Simulation summary

Si(110)–SiO2 interface, O atom (bonded to 1 B at 1.36 Å and 1 Si at 1.62 Å with an angle of 130°; bonded to the added B; 5.2 Å into the amorphous SiO2 from the interface) at a Si dangling bond (backed by three O) with B in place of the Si (charge 0; 4.1 Å into the amorphous SiO2 from the interface) in a stack | PBEsol ΔSCF on HSE06 geometries (remark: atoms' shifts narrowly missed their lab check; one small model of the interface) | O 1s CLS vs. the same atom with the defect absent 0.30 eV | contribution of initial-state effects to the oxygen 1s XPS shift compared with the same atom without the defect 0.17 eV | final-state relaxation contribution to the O 1s BE shift vs. the same atom with no defect 0.13 eV